Task: estimate the r²SCAN+rVV10 result for the band of the C-H stretch of CH3 bonded to N (the lower in wavenumber of 2 such; 2 modes per cell) at the reacting site after the step N-H* + SiMe2(NMe2)2 → N-SiMe2(NMe2)* + HNMe2 on β-Si3N4(0001) with 6.0 NH2 and 6.0 NH per nm² (1.5 nm² cell) (remark: such values missed their lab check in r2SCAN+rVV10; the product may have lower forms).
Answer: harmonic wavenumber of the band's lowest mode 2919 cm-1 and harmonic wavenumber of the band's highest mode 2929 cm-1

Q: What does r²SCAN+rVV10 give for the band of the N-C stretch of CH3 bonded to N (mixed with the C-C stretch of CH3 bonded to C; the lower in wavenumber of 2 such; 3 modes per cell) at the reacting site after the step O-H* + Hf(NEtMe)4 → O-Hf(NEtMe)3* + HNEtMe on Si(100)-(2×1), with one OH and one H on each dimer, and every OH on the same side of the row (1.2 nm² cell) (remark: the product may have lower forms)?
A: The harmonic wavenumber of the band's lowest mode is 995 cm-1, the harmonic wavenumber of the band's highest mode is 1034 cm-1, the harmonic wavenumber (as seen by a field normal to the surface) is 1013 cm-1 and the harmonic wavenumber (as seen by a field parallel to the surface) is 1007 cm-1.

Q: What does r²SCAN+rVV10 give for the band of the rock of CH3 bonded to N (the higher in wavenumber of 2 such; 3 modes per cell) at the reacting site before the step O-H* + O-Hf(NEtMe)3* → (O)2Hf(NEtMe)2* + HNEtMe (earlier: Hf(NEtMe)4 binds at O-H and loses NEtMe as HNEtMe) on a-SiO2 with 4.1 surface OH sites per nm² (1.5 nm² cell) (remark: such values missed their lab check in r2SCAN+rVV10; one small patch, and a learned potential made the glass)?
A: The harmonic wavenumber of the band's lowest mode is 1224 cm-1, the harmonic wavenumber of the band's highest mode is 1251 cm-1, the harmonic wavenumber (as seen by a field normal to the surface) is 1235 cm-1 and the harmonic wavenumber (as seen by a field parallel to the surface) is 1241 cm-1.

Task: estimate the r²SCAN+rVV10 result for the band of the rock of CH3 bonded to Si (mixed with the antisymmetric Si-C stretch of CH3 bonded to Si; the 3rd highest in wavenumber of 3 such; 2 modes per cell) at the reacting site after the step O-H* + SiMe3(NMe2) → O-SiMe3* + HNMe2 on hydroxylated monoclinic HfO2(001), with 7.6 bridging OH per nm² (1.1 nm² cell) (remark: such values missed their lab check in r2SCAN+rVV10; the product may have lower forms).
Answer: harmonic wavenumber of the band's lowest mode 670 cm-1 and harmonic wavenumber of the band's highest mode 678 cm-1